compound  symmetry  method  formation energy from the elements [eV/atom]
BiScSe3  Pnma  HSE06 hybrid DFT  -1.16
MgZn4Te5  I-4, tetragonal  r2SCAN+rVV10  -0.62
1T-hafnium disulfide  -  r2SCAN+D4  -1.81
PbTb2Te4  P2/m, monoclinic  r2SCAN+rVV10  -1.31
HfCoPt2  P4/mmm  r2SCAN meta-GGA  -0.86
Ti3CSb  Imma  r2SCAN meta-GGA  -0.70
B2S2O9  C2, monoclinic  r2SCAN+rVV10  -1.78
Tl2MoI6  R-3, rhombohedral  r2SCAN+rVV10  -0.48